Simulation summary

compound & system & functional & remark & greatest force pulling the departing fragment back [eV/Å] & rise of the departing fragment at the greatest force [Å] \\
\hline
initially bare monoclinic HfO2(-111), then modified (added HF: 0.8 per nm²) & recoil ejection of HfF from the surface, kick along the outward normal to the group HfF as a whole with ligands that it shared with its neighbours, which has 6 Hf-O and 1 F-Hf bonds to the surface and whose Hf lies 1.71 Å below the highest atom, 1.31 nm² cell at 0 K, one trajectory after a recoil of 16.88 eV, the departing fragment being the kicked atoms with any ligands that hung on them, less any that have broken away & r2SCAN molecular dynamics & may be off, as the trajectory didn't conserve energy well & 6.93 & 0.91 \\
OH-bearing amorphous Al₂O₃ in reconstructed form, with HF added at 3.6 per nm² & recoil ejection of AlF from the surface, kick along the outward normal to the group AlF as a whole with ligands that it shared with its neighbours, which has 5 Al-O and 1 F-Al bonds to the surface and whose Al lies 3.63 Å below the highest atom, 1.11 nm² cell at 0 K, one trajectory after a recoil of 24.94 eV, the departing fragment being the kicked atoms with any ligands that hung on them, less any that have broken away & r2SCAN molecular dynamics & a learned potential made the glass & 8.47 & 0.71 \\